First-principles data

When cubic ruthenium metal [No. 225] (under equibiaxial tensile strain in the (111) plane, relaxed along the normal) is calculated with r²SCAN (remark: run without spin, though a magnetic state lies lower at the highest stress), the relative volume change at 0.8% biaxial strain is 1.2 % and the relative volume change at 2% biaxial strain is 3.1 %.
When the etch step (*O)3SiF + HCl(g) + NH3(g) → (*O)2SiClF + *OH + NH3(g) (HCl breaking the Si-O back bond, with NH3 as the proton's relay) on amorphous SiO2 with 4.1 OH per nm² (at the Si that starts bonded to F at 1.58, O at 1.60, O at 1.61 and O at 1.63 Å, whose 1.63 Å bond breaks, 1.45 nm² cell) is calculated with HSE06-D3(BJ)//r²SCAN+rVV10 with a CCSD(T) cluster correction (remark: not checked against measurements; a proton is already shared or passed in the adsorbed state; one patch of a glass that a learned potential made; one site of one small amorphous model; the reference surface relaxed to a lower form; the surface is metastable, as it has a lower form), the E_coads (both molecules before reaction, negative when bound) is -1.46 eV.
When Si–N bond scission by NH4⁺/HF2⁻ in water for the Si(NH2)2(OH)-N(SiH3)2 cluster model of silicon nitride (associative reaction path, 1 M etchant as a preformed complex, 3 added explicit waters) is calculated with r²SCAN-D4/SMD//B3LYP-D4 (remark: this method missed its lab check), the ΔG(INT3, adduct) vs. separated reactants at 25 °C is -65.4 kJ/mol, the ΔG_TS4 relative to the sum of the isolated reactants (H transfer, T = 25 °C) is -18.8 kJ/mol, the ΔG of adduct intermediate IM4 with respect to the separate reactants at 25 °C is -20.7 kJ/mol, the G_rel (TS5, H transfer, 25 °C, zero at separated reactants) is 1.4 kJ/mol, the free energy of intermediate 5 (adduct) at 25 °C with respect to the separated reactants is -7.9 kJ/mol and the G(TS6, Si-N breaking) − G(separated reactants) at 25 °C is 6.5 kJ/mol.
When the reaction TaH2(NH2)Cp2* → TaH2Cp2* + NH2* on N-terminated ε-TaN(10-11) is calculated with harmonic transition-state theory on r²SCAN+rVV10//rev-vdW-DF2 (remark: the same calculation in rev-vdW-DF2 missed its lab check on barriers; an adsorbate's ring lies on the surface, and has nearly left its metal; the barrier may be too low, as DFT didn't follow the whole path), the log₁₀(k_−1/s⁻¹), reverse step, per site with θ = 1 for each reacting adsorbate, T = 300 °C is -8.6.
We ran HSE06 on a defect pair of Zr substituting for Y and Hf substituting for Y (ZrY–HfY) in cubic yttrium(III) oxide [No. 206] (charge +1, spin 1/2, on the Y site with 6 O at a mean 2.28 Å and the Y site with 6 O at a mean 2.28 Å, about C1 symmetry, nucleus: Hf with 6 O at 2.09 to 2.13 Å, part of the defect, 4.04 Å from the atom with the most spin) (remark: hardly checked against measurements for such a metal; the isotropic part lacks core polarization) and found that its isotropic hyperfine coupling constant of ¹⁷⁷Hf is 17.1 MHz and its ¹⁷⁷Hf dipolar HFC A_dip (A∥ = A_iso + 2A_dip) is 0.28 MHz.
We ran r²SCAN on Fe interstitial in hydrogenated amorphous silicon nitride (a-SiN:H, 20 at.% H) (mean over the most stable site of each cell) (remark: not checked against measurements; the glass is a bond-switching model; the guest binds to a flaw of the glass in some cells; inside a band) and found that its charge-state transition level (3+/2+) referenced to the VBM is -0.55 eV.
We ran rev-vdW-DF2 on the reaction MoH2Cp2* → MoHCp2* + H* on Mo(110) precovered with 10.3 CO per nm² (cell cross-section 1.75 nm^2) and found that its Mo-H bond length in the transition state (breaking bond) is 2.46 Å, its magnitude of the imaginary vibrational wavenumber at the saddle point, slab kept rigid is 431 cm⁻¹, its net atomic Bader charges summed over the adsorbate in the transition state is -0.33 e and its zero-point energy contribution to the forward activation barrier is 0.04 eV.
We ran harmonic transition-state theory on optB88-vdW//rev-vdW-DF2 on the reaction Si3H8* → SiH3SiH2* + SiH3* on Ru/Si-terminated CsCl-type RuSi(110) precovered with 7.2 Cl per nm² (cell cross-section 0.97 nm^2) (remark: the same calculation in rev-vdW-DF2 missed its lab check on clean surfaces' barriers; the surface itself rearranges; the layer rearranges into a higher form than its reference, and a lower one may exist; it may split as it lands; only an estimate, as no saddle converged) and found that its decadic logarithm of the forward rate coefficient in s⁻¹ at 200 °C is 4.9, its decadic logarithm of the forward rate coefficient in s⁻¹ at 300 °C is 6.3 and its decadic logarithm of the forward rate coefficient in s⁻¹ at 400 °C is 7.2.
When the aqueous cleavage of the Si-N bond of SiF3-NHSiH3 (a cluster model of silicon nitride) by HF2⁻ (1 further explicit water, etchant at 1 mol/L, associative path) is calculated with ωB97M-V/SMD//B3LYP-D4 (remark: this method missed its lab check; with so few waters the barrier may be far off; ωB97M-V's Si-N barriers are far below those from measured etch rates), the effective activation Gibbs energy at 25 °C (maximum rise above the lowest preceding minimum, reactants included) is 34.6 kJ/mol and the log10 of the pseudo-first-order Eyring rate constant per bond in s⁻¹ at 25 °C and 1 mol/L etchant is 6.7.
We ran HSE06 on r²SCAN geometries on an O atom (neighbours Ga at 1.87 Å (which has 4 O), Ga at 1.90 Å (5 O), Ga at 1.91 Å (3 O); 4.31 Å from the defect) at an O vacancy holding one H (charge 0; as H on metal; the missing O was bonded to 2 Ga and 2 Zn; nearest metals Zn at 1.9 Å, Ga at 2.0 Å, Zn at 2.4 Å, Ga at 2.4 Å and Zn at 3.4 Å) in amorphous gallium zinc oxide with an atomic Ga:Zn ratio of 2:1 (remark: not checked against measurements; a learned potential made the glass; it may ionize in a larger cell; this form is never the stable one in HSE06) and found that its isotropic ¹⁷O hyperfine constant a_iso is -131 MHz, its smallest-magnitude principal component of the oxygen-17 hyperfine interaction is -116 MHz, its principal ¹⁷O hyperfine coupling constant of intermediate magnitude is -117 MHz and its oxygen-17 principal hyperfine parameter A of largest magnitude is -161 MHz.
We ran r²SCAN on an added hydrogen atom in amorphous W64B20N16 (individual cell, minimum-energy site, local environment: W at 1.83, 1.85, 1.89 Å) (remark: a learned potential made the glass) and found that its Bader charge QB of hydrogen is -0.44 e, its approximate partial atomic volume of hydrogen is 2.8 Å3 and its maximum host-atom displacement (B atom) is 0.14 Å.
We ran r²SCAN on r²SCAN+rVV10 geometries on a Cl atom (bonded to 2 Ga of the surface; one of 2 alike) of reacted Si2Cl6 (split into Cl4Si2 (on O) and 2 × Cl (on Ga)) on bare (010) face of beta-Ga2O3 (surface coverage 0.73 nm⁻²) (remark: the surface is metastable, as it has a lower form; other products may be lower) and found that its atoms-in-molecules (AIM) charge on Cl in the ground state is -0.54 e, its Bader charge on core-ionised Cl, counting the hole's positive charge is 0.09 e, its adsorbate's uptake of Bader electrons in response to core ionisation (overstates the charge transfer) is 0.30 and its range of initial-state Cl 2p3/2 core-level shifts among like atoms (max − min) is 0.18 eV.
When the aqueous conversion of [Hf(C2H3O2)2(OH)3(H2O)]⁻ (pentagonal bipyramidal, singlet, ligand bound by 3 carboxyl O) to [Hf(C2H3O2)2(OH)3]⁻ (pentagonal bipyramidal, singlet, ligand bound by 4 carboxyl O) (balanced by liquid water; ligand, in any protonation state: acetate) is calculated with PBE0-D3(BJ)/SMD//B3LYP-D4 with no outer waters (remark: not checked against measurements), the standard Gibbs free energy change at 25 °C is -8.2 kJ/mol.
When the gas-phase dissociative ionization e⁻ + NbF4(NEtMe) → NbF3(NEtMe)⁺ + F + 2 e⁻ is calculated with PBE0-D3(BJ)//ωB97X-D3(BJ) (remark: not checked against measurements), the thermodynamic energy threshold E_thr at 0 K is 11.93 eV.
We ran RPBE on diffusion of the substitutional S–Al-vacancy pair along the Σ3 (111)[1-10] STGB of CsCl-type RhAl (remark: not checked against measurements) and found that its energy of the defect at the boundary minus that of the same defect in bulk RhAl is -1.72 eV.
We ran r²SCAN on HSE06 geometries on Ir substituting for Al (IrAl) in 2H-aluminum nitride (charge +1, spin 1/2, about C1 symmetry, nucleus: Al with 4 N at 1.87 to 1.92 Å, 3.17 Å from the atom with the most spin) and found that its quadrupole coupling constant CQ(²⁷Al) is 3.52 MHz and its Voronoi spin population of the atom is 0.008 electrons.
We ran LAK on r²SCAN geometries on an O atom (bonded to 2 Ga and 1 Zn; 2.53 Å from the defect) at an O vacancy holding two H (charge 0; as two H on metals; the missing O was bonded to 2 Ga and 1 Zn; nearest metals Ga at 1.7 Å, Ga at 1.9 Å, Zn at 2.0 Å, Ga at 3.0 Å and Ga at 3.2 Å) in amorphous gallium zinc oxide with an atomic Ga:Zn ratio of 5:1 (remark: such values missed their lab check; a learned potential made the glass) and found that its nuclear quadrupole coupling constant C_Q of ¹⁷O is -2.04 MHz.
When Cl on O's site next to Zn on Al's site in α-Al2O3 [R-3c] (charge +1, spin 1/2, about C1 symmetry, nucleus: Al with 5 O at 1.78 to 2.03 Å and 1 Cl at 2.25 Å, 2.03 Å from the atom with the most spin) is calculated with DD-PBE0 on HSE06 geometries (remark: the sign means little, as η is near 1), the quadrupole coupling constant CQ(²⁷Al) is 5.39 MHz.
We ran r²SCAN + transition-state theory with r²SCAN vibrations on a vacancy on the Pd sublattice at the Si-terminated (100) surface of MnP-type PdSi (surface reconstruction not considered) (remark: this method missed its lab check on pure metals' adatoms; its lowest form is Si vacancy plus Si on Pd's site; another, rearranged cut of this plane is lower; this ideal face wouldn't be stable in equilibrium) and found that its log10 of the defect diffusivity perpendicular to [010] in cm²/s at 300 °C is -13.5.
When Re adatom on a free-standing 1T-HfSe2 monolayer containing a single top-layer Se vacancy is calculated with r²SCAN+rVV10 (remark: this method missed its lab check), the binding energy at the most stable site, relative to the free atom (positive = bound) is 4.78 eV, the transition-state energy relative to the isolated atom, for passage through the sheet is -3.28 eV, the ΔE at the most stable site vs. bulk Re is 3.18 eV, the ETS for penetration vs. bulk Re is 4.68 eV, the ΔE at the most stable site, relative to an adatom on the defect-free sheet is -1.13 eV and the transition-state energy for passing through the sheet, relative to an adatom on the pristine sheet is 0.38 eV.
When Si-C bond rupture in the SiF3-CH2F model cluster by acid hydrolysis with H3O⁺(aq), representing a pristine or plasma-processed low-k film (with 3 extra explicit water molecules and 1 M etchant, via an associative route) is calculated with B3LYP-D4/C-PCM (remark: this method missed its lab check; probably too high, as the hydronium must stay beside the bond), the Gibbs energy change at 25 °C on going from the structure at the foot of the ωB97M-V barrier to the one at its top is 177.3 kJ/mol.
When a 6-atom Mn cluster on bare GaAs(110) (lowest form found, unreacted with the surface) is calculated with HSE06+D3(BJ)//r²SCAN+rVV10 (remark: the same calculation in r2SCAN+rVV10 missed its lab check; a larger cell may hold a lower, longer shape; rests on an intact structure that is metastable against reacting with the surface; its magnetic state differs between methods; the flat form isn't level), the Eb = [n E_adatom/slab − E_cluster/slab − (n − 1) E_slab]/n is 0.18 eV and the average binding energy per atom of the supported cluster, free-atom reference (positive = bound) is 2.27 eV.
We ran transition-state theory on RPBE-D3(0) on r²SCAN+rVV10 geometries on one oxygen atom on suspended monolayer 1H-WSe2 with a single top-side selenium vacancy (remark: not checked against measurements; a lower site may be missing; the highest hop lies on one face, not in the crossing; rough, by a factor of ten or more; no tunnelling) and found that its log10 k in s⁻¹ for penetration from the landing site, arrival from above, 25 °C is -86.8 and its log10 k in s⁻¹ for penetration from the landing site, arrival from above, 400 °C is -30.8.
We ran r²SCAN+rVV10 on the band of the bend of OH bonded to two Hf (the highest in wavenumber of 4 such; one mode per cell) at the reacting site after the step O-H* + RuCp2 → O-Ru(C5H5)* + CpH on hydroxylated monoclinic HfO2(-111), with 2.3 terminal OH and 2.3 bridging OH per nm² (1.3 nm² cell) (remark: such values missed their lab check in r2SCAN+rVV10; the product may have lower forms) and found that its harm. freq. is 1046 cm⁻¹ and its harmonic freq. (deuterated, H → D) is 760 cm⁻¹.
We ran optB88-vdW//rev-vdW-DF2 on the reaction AlI3* → AlI2* + I* on Al/Sc-terminated Al3Sc(111) precovered with 3.0 (Cp) per nm² (2.03 nm² cell) (remark: the same calculation in rev-vdW-DF2 missed its lab check on clean surfaces' barriers; may include a further rebuilding of the surface; it binds differently on the clean surface; the clean surface's cell may differ in width) and found that its ΔETS relative to the clean surface (gas-phase reference for both) is 1.59 eV.
When diffusion of interstitial In in hexagonal zirconium diboride [No. 191] is calculated with RPBE on r²SCAN geometries (remark: not checked against measurements; a lower path may be missing), the in-plane migration barrier, (001) plane is 3.82 eV.
When gadolinium-doped HfO2 in the polar Pca2_1 phase, Gd on 12.5% of cation sites with compensating V_O on 3.12% of O sites (in-plane lattice fixed to the polar phase's (111) plane at 0% biaxial strain, most stable orientation of this phase, one Hf28Gd4O62 special quasirandom structure) is calculated with r²SCAN (remark: not checked against measurements; 4f levels left out), the theoretical band gap (counting any defect levels) is 4.3 eV.
When gaseous V(O)Et2 (name: diethyloxovanadium) is calculated with ωB97M-V//ωB97X-D3(BJ) (remark: not checked against measurements), the adiabatic ionization energy is 7.12 eV.
We ran rev-vdW-DF2 on the reaction Ru(cyclo[CH2CHCHCHCHCH])(C6H6)* → Ru(C6H6)* + cyclo[CH2CHCHCHCHCH]* on Al/Ru-terminated RuAl(110) and found that its Ru-C bond length in the transition state (breaking bond) is 2.75 Å, its magnitude of the imaginary vibrational wavenumber at the saddle point, slab kept rigid is 55 cm⁻¹, its net atomic Bader charges summed over the adsorbate in the transition state is -1.20 e and its zero-point energy contribution to the forward activation barrier is 0.03 eV.
We ran rev-vdW-DF2 on the reaction CH3C(C)CH* → CH3CC* + CH* on Al/Cu-terminated θ-CuAl2(101) (remark: this method missed its lab check) and found that its Ea from the adsorbed reactant is 1.57 eV.
When wurtzite AlN with B on 8.33% of the cation sites and Y on 8.33% of the cation sites (stress-free, one quasi-random Al40B4Y4N48 cell, lowest unconstrained path found for polarization reversal in 48 formula units) is calculated with LDA (remark: not checked against measurements), the ferroelectric switching barrier is 72.6 meV per formula unit.
We ran RPBE//rev-vdW-DF2 on dissociation of adsorbed C2H4 into 2 adsorbed CH2 on the Hf/N-terminated HfN(100) surface (remark: not checked against measurements) and found that its reaction energy with each species adsorbed separately is 0.85 eV.